Task: estimate the HSE06 result for a (010)-oriented surface of Ti₂NbMo₃ (Amm2, No. 38) (8.7 Å thin film).
Answer: electronic DOS in a window of about ±0.2 eV centered on the Fermi energy 0.928 states/eV per atom

Q: What does v2-sregTM give for a (010)-oriented surface of MgRh₃In₂ (Cmmm, No. 65) (6.7 Å thin film)?
A: The electronic DOS in a window of about ±0.2 eV centered on the Fermi energy is 0.558 states/eV per atom.

Q: What does AM05 give for a (010) film of InSn5 (about 14 Å thick ({110} on the underlying tetragonal axes), with Pb for the outermost Sn)?
A: The electronic DOS in a window of about ±0.2 eV centered on the Fermi energy is 0.482 states/eV per atom.

Q: What does PBEsol give for a (11-20)-oriented surface of CsMnVCl₆ (P312, No. 149) (12.6 Å thin film)?
A: The electronic DOS in a window of about ±0.2 eV centered on the Fermi energy is 0.579 states/eV per atom, the spin polarisation in the vicinity of the Fermi level is 100 % and the maximum spin magnetic moment on a single atom is 4.381 Bohr magnetons.